First-principles data

crystal & space group & theory & remark & energy of mixing from GaSe2 and AlSe2 in the P-1 structure [meV/atom] \\
\hline
AlGa$_3$Se$_8$ & P1 & r²SCAN+D4 & doubtful: it includes the strain energy of another functional's geometry & 1.319 \\
Al3GaSe8 & P1 & r²SCAN+D4 & doubtful: it includes the strain energy of another functional's geometry & 1.313 \\